Q: What does DFT (r2SCAN) give for an O atom (of a hydroxyl; neighbours Ga at 1.83 Å (which has 4 O), Zn at 2.01 Å (4 O); H at 0.975 Å; 0.97 Å from the defect) at interstitial H (charge -1; as a hydroxyl; nearest metals Ga at 2.3 Å, Zn at 2.4 Å, In at 2.6 Å, Zn at 2.9 Å and In at 3.0 Å) in reduced-density amorphous InGaZnO4 (ρ = 4.75 g cm⁻³) (remark: not checked against measurements; a learned potential made the glass; metals trap two of the electrons, and in HSE06 such forms are almost never as stable as charge +1; without the cell's charged background, about 0.2 eV higher per unit of positive charge; with the core hole its sign may differ)?
A: The O 1s BE shift (initial state only) vs. mean O BE of the defect-free film is 0.60 eV and the initial-state ΔBE(O 1s) vs. the same atom without the defect is 0.70 eV.